Simulation summary

## amorphous Ga-Zn oxide (Ga:Zn = 2:1), O atom (bonded to 3 Ga; 3.33 Å from the defect) at interstitial H (charge +1; as a hydroxyl; nearest metals Zn at 2.3 Å, Ga at 2.4 Å, Zn at 2.8 Å, Ga at 3.0 Å and Ga at 3.1 Å)
DFT (r2SCAN) results
remark: such values missed their lab check; a learned potential made the glass
¹⁷O C_Q: 5.67 MHz
quadrupolar asymmetry parameter ηQ: 0.49

## alpha-quartz SiO₂, F_O–Hf_Si, minimum-energy configuration at every charge state
hybrid DFT (HSE06) results
remark: not checked against measurements
minimum eigenvalue of the elastic dipole tensor P(q = -1), electron chemical potential at the VBM (positive for a defect that expands the host): 1.8 eV
intermediate principal value of the elastic dipole tensor (positive = expansive) for charge state -1, Fermi level at the VBM: 4.7 eV
highest elastic dipole principal value for the defect with charge -1, Fermi level at the top of the valence band (expansion positive): 12.4 eV

## amorphous In-Zn oxide (In:Zn = 5:1), O atom (bonded to 3 In at 2.03 to 2.12 Å), defect-free, quenched sample 7
DFT (r2SCAN) results
remark: such values missed their lab check; a learned potential made the glass
¹⁷O C_Q: 4.77 MHz
quadrupolar asymmetry parameter ηQ: 0.55

## hexagonal ZnO in P6₃mc, Zn monovacancy at a mixed-type threading dislocation (b = a + c), Burgers vector b = 1/3⟨11-23⟩, ξ ∥ [0001], glide plane (11̄00), most stable core structure found, defect spacing of 10.4 Å along the dislocation line
DFT (r2SCAN) results
remark: this method missed its lab check in Si; may not be converged with the cell's size
binding energy to the dislocation (positive = attractive) at a Fermi level 0.11 eV above the VBM: 2.58 eV
binding energy to the dislocation (positive = attractive) at a Fermi level 1.19 eV above the VBM: 1.98 eV

## amorphous oxide with a metal composition of In:Ga:Zn = 3:1:1, In atom (with a share of the trapped electrons; neighbours O at 2.23, 2.29, 2.30 and 2.39 Å; nearest metal In at 3.07 Å; 1.78 Å from the defect) at an O vacancy with one H 2.2 Å away (charge -1; as H on metal; the missing O was bonded to 4 In; the metals nearest to the vacant site are In at 1.8 Å, In at 2.0 Å, In at 2.4 Å, In at 2.6 Å and In at 3.7 Å)
LAK on r2SCAN geometries results
remark: such values missed their lab check, which had only other elements; a learned potential made the glass; it may ionize in a larger cell; metals trap two of the electrons, and in HSE06 such forms are almost never as stable as charge +1
C_Q(¹¹⁵In): 238 MHz
quadrupolar asymmetry parameter ηQ: 0.31

## vacancy-compensated Sc-doped HfO₂ (monoclinic, P21/c) with 6.25% Sc on cation sites and 1.56% vacancies on O sites, polar-phase (001) in-plane lattice, ε∥ = +1%, this phase in its lowest-energy epitaxial orientation, single quasirandom Hf₃₀Sc₂O₆₃ supercell
DFT (PBEsol) results
remark: not checked against measurements
ΔE vs. polar Pca21 film: -57.9 meV per formula unit

## hexagonal La₂O₃, point defect Co_La, N↑ − N↓ equivalent to 4 μB at q = 0 and 3 μB at q = -1
DD-r2SCAN results
remark: such barriers missed their lab check, and real ones can be far lower
height of the crossing point above the initial-state minimum in the configuration coordinate diagram, electron capture at q = 0: 1.05 eV
Marcus barrier for electron capture in charge state 0: 0.88 eV

## La interstitial in a-NbN, relaxation started from the biggest holes in the network, averaged over sites
DFT (r2SCAN) results
remark: a learned potential made the glass
net Bader charge on La in the relaxed resting position: 1.61 e
volume of the Bader basin of La at its resting site: 18.0 Å^3
magnetic moment on La at its relaxed site: 0 μ_B
nearest-neighbor distance of La in the relaxed structure: 2.34 Å